DFT results

PBEsol predicts that zinc-blende MgSe in F-43m has an isotropic shear modulus μ (Hill approximation) of 14.99 GPa, a Young's modulus E in the Hill approximation of 40.71 GPa, a single-crystal elastic constant C11 of 58.90 GPa, a single-crystal elastic constant C12 of 42.29 GPa and a single-crystal elastic constant C44 of 22.25 GPa.
PET-OMAD-S (machine-learned potential) gives Ga$_2$AlAs$_3$ in No. 44 (+2% uniaxial strain along [010]) an energy relative to the unstrained structure of 2.603 meV/atom and an applied uniaxial stress (σ > 0 for tension) of 1.826 GPa.